DFT results

formula	case	method	remark	result
InGaZnO₄ (amorphous, low density, 5.24 g/cm³)	O atom (bonded to 2 In and 1 Ga; 3.81 Å from the defect) at an O vacancy holding one H (charge -1; as H on metal; the missing O was bonded to 1 In, 1 Ga and 1 Zn; nearest metals In at 1.5 Å, Ga at 1.7 Å, Zn at 1.9 Å, Zn at 3.4 Å and Zn at 3.4 Å)	LAK on r²SCAN geometries	such values missed their lab check; a learned potential made the glass; metals trap two of the electrons, and in HSE06 such forms are almost never as stable as charge +1	¹⁷O NMR quadrupolar coupling parameter C_Q 4.89 MHz
amorphous 4:2:3 indium-gallium-zinc oxide	O atom (bonded to 1 In and 2 Ga; 3.87 Å from the defect) at interstitial H (charge -1; as a hydroxyl; nearest metals In at 2.3 Å, In at 2.5 Å, Zn at 2.5 Å, In at 2.6 Å and In at 2.8 Å)	LAK on r²SCAN geometries	such values missed their lab check; a learned potential made the glass; metals trap two of the electrons, and in HSE06 such forms are almost never as stable as charge +1	¹⁷O NMR quadrupolar coupling parameter C_Q 4.89 MHz
amorphous ternary oxide containing indium and zinc in a mole ratio of 1 to 3	O atom (bonded to 1 In and 3 Zn at 1.99 to 2.19 Å), defect-free, quenched sample 4	HSE06 on r²SCAN geometries	such values missed their lab check; a learned potential made the glass	¹⁷O NMR quadrupolar coupling parameter C_Q 4.42 MHz
amorphous In-Ga-Zn oxide (In:Ga:Zn = 1:3:6)	O atom (bonded to 2 In, 1 Ga and 1 Zn; 3.40 Å from the defect) at an O vacancy holding one H (charge -1; as H on metal; the missing O was bonded to 1 In, 1 Ga and 1 Zn; nearest metals Ga at 2.1 Å, Zn at 2.3 Å, Zn at 3.1 Å, In at 3.4 Å and Zn at 3.5 Å)	LAK on r²SCAN geometries	such values missed their lab check; a learned potential made the glass; it may ionize in a larger cell; metals trap two of the electrons, and in HSE06 such forms are almost never as stable as charge +1	¹⁷O NMR quadrupolar coupling parameter C_Q 3.90 MHz
amorphous Ga2O3	O atom (bonded to 3 Ga; 2.78 Å from the defect) at an O vacancy holding one H (charge +1; as H on metal; the missing O was bonded to 3 Ga; nearest metals Ga at 1.8 Å, Ga at 2.0 Å, Ga at 2.3 Å, Ga at 3.1 Å and Ga at 3.2 Å)	HSE06 on r²SCAN geometries	such values missed their lab check; a learned potential made the glass	¹⁷O NMR quadrupolar coupling parameter C_Q 5.55 MHz
amorphous ternary oxide containing gallium and zinc in a mole ratio of 5 to 1	O atom (bonded to 3 Ga; to 4 Ga without the defect; 2.26 Å from the defect) at an O vacancy holding two H (charge 0; as two H on metals; the missing O was bonded to 2 Ga and 2 Zn; nearest metals Zn at 1.8 Å, Ga at 2.0 Å, Ga at 2.1 Å, Zn at 2.3 Å and Ga at 3.3 Å)	LAK on r²SCAN geometries	such values missed their lab check; a learned potential made the glass	¹⁷O NMR quadrupolar coupling parameter C_Q 4.96 MHz
amorphous 2:2:1 indium-gallium-zinc oxide	O atom (bonded to 3 In and 1 Zn at 1.94 to 2.29 Å), defect-free, quenched sample 1	r2SCAN meta-GGA	such values missed their lab check; a learned potential made the glass	¹⁷O NMR quadrupolar coupling parameter C_Q -2.59 MHz; quadrupole asymmetry parameter η 0.65
amorphous In-Ga-Zn oxide (In:Ga:Zn = 1:1:4)	O atom (bonded to 4 Zn at 1.93 to 2.01 Å), defect-free, quenched sample 1	r2SCAN meta-GGA	such values missed their lab check; a learned potential made the glass; the sign means little, as η is near 1	¹⁷O NMR quadrupolar coupling parameter C_Q -2.54 MHz; quadrupole asymmetry parameter η 0.96
amorphous ternary oxide containing indium and zinc in a mole ratio of 1 to 1	O atom (bonded to 2 In and 2 Zn; 3.00 Å from the defect) at interstitial H (charge -1; as H on metal; nearest metals Zn at 1.7 Å, In at 1.9 Å, Zn at 2.5 Å, Zn at 3.2 Å and In at 3.3 Å)	LAK on r²SCAN geometries	such values missed their lab check; a learned potential made the glass; usually not the lowest form at this charge	¹⁷O NMR quadrupolar coupling parameter C_Q 2.68 MHz
In₂O₃ (amorphous)	O atom (bonded to 3 In; to 4 In without the defect; 2.83 Å from the defect) at an O vacancy (charge +2; the missing O was bonded to 4 In; nearest metals In at 2.2 Å, In at 2.3 Å, In at 2.3 Å, In at 2.7 Å and In at 3.6 Å)	r2SCAN meta-GGA	such values missed their lab check; a learned potential made the glass; includes a lasting rearrangement of the glass	¹⁷O NMR quadrupolar coupling parameter C_Q 5.42 MHz; quadrupole asymmetry parameter η 0.47
amorphous ternary oxide containing indium and zinc in a mole ratio of 1 to 2	O atom (bonded to 1 In and 3 Zn; 3.33 Å from the defect) at an O vacancy holding two H (charge +2; as one H on metal and a hydroxyl; the missing O was bonded to 2 In and 2 Zn; nearest metals Zn at 1.9 Å, In at 2.0 Å, In at 2.3 Å, Zn at 3.0 Å and Zn at 3.5 Å)	LAK on r²SCAN geometries	such values missed their lab check; a learned potential made the glass	¹⁷O NMR quadrupolar coupling parameter C_Q 1.72 MHz
amorphous In-Ga-Zn oxide (In:Ga:Zn = 2:1:1)	O atom (bonded to 2 In and 1 Zn at 1.89 to 2.13 Å), defect-free, quenched sample 4	LAK on r²SCAN geometries	such values missed their lab check; a learned potential made the glass	¹⁷O NMR quadrupolar coupling parameter C_Q 2.65 MHz